DFT results

[a mean-field microkinetic model on rev-vdW-DF2 (worse than guessing on published processes)] thermal ALD of Ir on Ir(111) from Ir(Me-amd)(CO)2, then CH3CH2OH, doses: 10 Pa for 2 s then 100 Pa for 10 s, with 5 s purges, Me-amd: N,N'-dimethylacetamidinate (remark: this model missed its lab check; the model has no sink for the precursor's carbon, so any that stays limits growth; no growth of Ir, with solid C favoured; that may be false, as this functional puts deposition too far uphill; not yet steady): net areal density of Ir atoms added per cycle at 200 °C = 0.095 atoms/nm²